With GGA-PBEsol, we obtain for the (100) surface of tetragonal Al2BaTe4 [P4/nbm] (film thickness 12.7 Å) a specific surface energy of 0.2 J/m². With GGA-PBEsol, we obtain for a neutral platinum vacancy (site 4 of 4) in monoclinic Pt8Sr3Y [Cm] (36-atom supercell, elemental reference states) an E_form of 2.2 eV. With PET-MAD-S 1.6 (machine-learned potential), we obtain for a neutral In vacancy (6-fold site) in In3Ga3S8 [Imm2] (28-atom cell, from the pure elements) an E_form of -0.2 eV. With HSE06 hybrid DFT, we obtain for the (100) surface of Sc3AuO6 [P-1] (9.6 Å film) a specific surface energy of 1.4 J/m². Calculations on a neutral niobium vacancy (site 1 of 3) in tetragonal Nb5W2 [I4/mmm] (simulation box of 35 atoms) with GGA-PBEsol yield a mean density of states in a window of roughly ±0.4 eV centred on E_F of 0.950 states/eV per atom. Calculations on a neutral Ti vacancy in TiAuIn2 [P4/mmm] (32-atom cell) with r²SCAN+SOC yield a mean density of states in a window of roughly ±0.4 eV centred on E_F of 0.529 states/eV per atom. Calculations on a substitutional nitrogen impurity at the carbon site in orthorhombic B2CSc [Pmma] (1/8 substitution) with r²SCAN+rVV10 yield a mean density of states in a window of roughly ±0.4 eV centred on E_F of 0.229 states/eV per atom. Calculations on the (001) surface of orthorhombic BHf [Cmcm] (film thickness 9.6 Å) with HISS (remark: doubtful: it includes the strain energy of another functional's geometry) yield a specific surface energy of 3.1 J/m². With BLYP, we obtain for a substitutional iridium impurity at the germanium site in monoclinic Ge2N2O [Cm] (1/12 substitution) a net spin magnetization integrated over the cell of 1 μ_B and a highest spin magnetic moment among all atomic sites of 0.529 μ_B. Calculations on a neutral interstitial hydrogen atom in rhombohedral AgBa6N [R-3] (32-atom supercell, elemental reference states) with r²SCAN+SOC (remark: doubtful: it includes the strain energy of another functional's geometry) yield an E_form of -0.8 eV. With DSH, we obtain for a substitutional nickel impurity at the zinc site in chalcopyrite As2SiZn [I-42d] (1/8 substitution) a net spin magnetization integrated over the cell of 2 μ_B and a highest spin magnetic moment among all atomic sites of 1.298 μ_B. Calculations on trigonal Al6IrRuTa4 [P-3m1] with MACE-MPA-0 (machine-learned potential) yield a transverse elastic wave velocity in the polycrystal of 2.862 km/s and a Debye temperature from elastic constants of 381.3 K. Calculations on tetragonal CrIrTi2 [P4/mmm] with PBEsol+DMFT yield a largest screened d-shell local moment in the paramagnetic phase of 0.475 μ_B, a largest equal-time local magnetic moment of any d shell of 2.037 μ_B and a quasiparticle mass enhancement factor m*/m_b of 1.337. Calculations on a substitutional cadmium impurity at the silver site (site 1 of 3) in rhombohedral Ag5Pt3 [R-3m] (1/20 substitution) with r²SCAN+D3(BJ) yield a mean density of states in a window of roughly ±0.4 eV centred on E_F of 0.369 states/eV per atom. With r2SCAN meta-GGA, we obtain for monoclinic Cu2Ru6TaTi7 [Cm] (close dopant pair) a d_min(Ta–Ta) of 3.022 angstrom. Calculations on a substitutional mercury impurity at the aluminum site in orthorhombic Al2Ga8Zn [Cmmm] (1/6 substitution) with r2SCAN meta-GGA yield an energy of substitution of 0.3 eV.